Calculated properties

Q: What does r²SCAN give for Zr6IrCu5 (Cmmm)?
A: The resistivity times mean free path along worst axis is 14.3 ×10⁻¹⁶ Ω m² and the spin polarisation of current is -23 %.

Q: What does GW (G₀W₀@r²SCAN) give for CaGeP2O8 (C2/c, no. 15)?
A: The calculated least direct gap is 8.17 eV, the quasiparticle weight at valence top is 0.81, the quasiparticle weight at conduction bottom is 0.85, the calculated band gap with spin-orbit coupling is 7.94 eV and the calculated least direct gap with spin-orbit coupling is 8.18 eV.

Q: What does r²SCAN+rVV10 give for C14H15IO4S (P-1, no. 2)?
A: The energy above hull is 218 meV/atom, the cohesive energy is 4.76 eV/atom, the density is 1.90 g/cm³ and the formation energy with spin-orbit coupling is -0.218 eV/atom.

Q: What does r²SCAN+U give for Mn8O13F3 (Pm, no. 6)?
A: The mean Bader charge (Mn) is 2.00 e, the mean Bader charge (O) is -1.06 e and the mean Bader charge (F) is -0.73 e.

Q: What does r²SCAN+U give for FeGeIrO6 (P-31c, no. 163)?
A: The electrons per atom (filled shells, Fe 3d) is 5.6, the band centre from the Fermi level (filled shells, Fe 3d) is -7.02 eV, the electrons per atom (filled shells, Ge 4s) is 0.6, the band centre from the Fermi level (filled shells, Ge 4s) is -8.52 eV, the electrons per atom (filled shells, Ge 4p) is 0.9 and the band centre from the Fermi level (filled shells, Ge 4p) is -6.22 eV.

Task: estimate the r²SCAN result for NiSrOS (P4/nmm, no. 129).
Answer: field gradient Vzz (S) 7.79 ×10²¹ V/m², field gradient's asymmetry (S) 0.01, quadrupole coupling size (S) 13.1 MHz and highest NQR line (S) 6.53 MHz

Q: What does r²SCAN give for Ir4SrGe6 (I-42m, no. 121)?
A: The interband ε2 (3 eV) is 19 and the interband ε2 (5 eV) is 9.7.

Task: estimate the HSE06 result for Cs3LaAs2O8 (P-3m1, no. 164).
Answer: calculated least direct gap 5.89 eV and calculated band gap with spin-orbit coupling 5.87 eV

Task: estimate the r²SCAN result for Ag2P3 (C2/m).
Answer: elastic constant (C46) 2.9 GPa

Q: What does r²SCAN+U give for AlCoLi2O4 (C2/m, no. 12)?
A: The electron mass (at 2° from the normal to the ab plane) is 1.1 m_e, the electron mass (along b) is 1.9 m_e and the electron mass (at 2° from a) is 16 m_e.

Q: What does r²SCAN give for AlY2Si2 (Immm, no. 71)?
A: The elastic constant (C44) is 65.5 GPa, the elastic constant (C55) is 87.1 GPa and the elastic constant (C66) is 63.7 GPa.

Q: What does r²SCAN give for Zn4Ca5 (P21/c, no. 14)?
A: The energy of formation is -0.20 eV/atom.